Calculated properties

When TaNb₁₄Rh [P4/mmm] is calculated with SOGGA, the DOS within ~0.4 eV of EF is 1.166 states/eV per atom.